DFT-PBEsol predicts that NiRu [P4/mmm] has a density of states N(E) averaged over approximately EF ± 0.2 eV of 1.358 states/eV per atom and an average vF of 3.737 10⁵ m/s.